{"compound": "amorphous SiO2 with 4.1 Si-CH3 groups/nm²", "system": "C atom (in C5H8O2; bonded to H and 2 C, and to C of the surface) of reacted acetylacetone (enol) (turned into C6H11O2 (with CH3 from the slab, on Si)), coverage 0.69 per nm²", "method": "HSE06 ΔSCF on r2SCAN+rVV10 geometries", "remark": "not checked against measurements; one small patch, and a learned potential made the glass; other products may be lower", "core-level C 1s binding-energy shift (relative to C bonded to H and 2 C in gaseous Hacac) [eV]": -0.53}
{"compound": "Y_Hf–V_O pair at the 180° domain wall lying in the (010) plane of the polar o-phase (Pca2₁) of HfO2", "system": "with the tetragonal pattern kept and the polar layers in register, charge +1, defect at (0, 0, 0) and (0.25, -0.25, 0.25) of the non-polar parent's cell, 3-fold O site, one defect per 53 Å² of wall", "method": "HSE06 on r2SCAN+rVV10 geometries", "remark": "not checked against measurements; uncorrected for its images' field, which can attract the wall", "size of its energy difference between the two domains [eV]": 0.068}